Computed values

At the HSE06+D3(BJ) level, Pt$_2$TiS$_5$Se (P3m1, trigonal) shows an average volume per atom of 18.1 A^3/atom.